Calculated properties

## pristine Ru(0001) compared to a-SiO<sub>2</sub> with a surface OH density of 4.1 per nm², initial uptake of WF6 with no inhibitor, P<sub>prec</sub> = 10 Pa
transition-state theory on optB88-vdW//r2SCAN+rVV10 (no better than guessing on published processes) results
remark: r2SCAN+rVV10 missed its lab check on sticking probabilities; first steps on ideal surfaces, not a film's selectivity; one patch of a glass that a learned potential made; the limits are for a further step that takes 1 s or no time; the slab has a lower form; this approach missed its lab check on selectivity; uptake on Ru(0001) may be too high
lower estimate of log10 of the relative uptake rate, Ru(0001) vs. SiO<sub>2</sub>, at T = 250 °C: -1.4
lower estimate of log10 of the relative uptake rate, Ru(0001) vs. SiO<sub>2</sub>, at T = 400 °C: -3.6
lower estimate of log10 of the relative uptake rate, Ru(0001) vs. SiO<sub>2</sub>, at T = 550 °C: -5.0
upper bound for the uptake rate on Ru(0001) relative to that on SiO<sub>2</sub>, as log10, at 250 °C: 6.3
upper bound for the uptake rate on Ru(0001) relative to that on SiO<sub>2</sub>, as log10, at 400 °C: 5.8
upper bound for the uptake rate on Ru(0001) relative to that on SiO<sub>2</sub>, as log10, at 550 °C: 5.1